crystal & symmetry & theory & remark & bulk/shear modulus ratio & v$_l$ [km s⁻¹] & transverse elastic wave velocity v$_t$ [km s⁻¹] & v$_m$ [km s⁻¹] & characteristic Debye temperature Θ [K] & minimum lattice thermal conductivity κ$_{min}$ [W/(m K)] \\
\hline
Zr$_{12}$CuAl$_3$ & P4/mmm & DFT-r2SCAN & metallic, and in good metals electrons carry most of the heat & 2.09 & 5.17 & 2.79 & 3.12 & 338 & 0.79 \\
YNbRh$_2$Sb$_2$ & Pmn2$_1$ & DFT-r2SCAN & - & 2.13 & 5.05 & 2.71 & 3.03 & 326 & 0.76 \\